Simulation summary

[RPBE] ZrTi3Si4 in No. 36, under biaxial strain of +3% in the (100) plane: DOS within ~0.4 eV of E_F = 0.445 states/eV per atom